Ti4HgGaN2 (P-6m2) by r²SCAN -> V_zz at the Hg nucleus -46.7 ×10²¹ V/m², EFG asymmetry parameter η at the Hg site 0.00, absolute value of the nuclear quadrupole coupling constant of mercury 437 MHz, highest Hg NQR frequency 219 MHz
La5Pt2In4 (Pbam) by r²SCAN -> V_zz at the Pt nucleus 35.8 ×10²¹ V/m², EFG asymmetry parameter η at the Pt site 0.79
Sm5Ir2 (C2/c) by r²SCAN -> V_zz at the Ir nucleus 22.0 ×10²¹ V/m², EFG asymmetry parameter η at the Ir site 0.61, absolute value of the nuclear quadrupole coupling constant of iridium 435 MHz, highest Ir NQR frequency 231 MHz
PdPt3In2Te6 (P-3m1) by r²SCAN+rVV10 -> V_zz at the Pt nucleus 19.2 ×10²¹ V/m², EFG asymmetry parameter η at the Pt site 0.15
CaIr6Ga12 (R-3m) by r²SCAN -> V_zz at the Ir nucleus 10.0 ×10²¹ V/m², EFG asymmetry parameter η at the Ir site 0.95
Cu2NpIrO8 (Cmmm) by r²SCAN+U -> V_zz at the Ir nucleus -10.6 ×10²¹ V/m², EFG asymmetry parameter η at the Ir site 0.77
Nb2PtBe2 (P4/mbm) by r²SCAN -> V_zz at the Pt nucleus 7.11 ×10²¹ V/m², EFG asymmetry parameter η at the Pt site 0.00
Ni6RhPt (P4/mmm) by r²SCAN -> V_zz at the Pt nucleus 0.60 ×10²¹ V/m², EFG asymmetry parameter η at the Pt site 0.00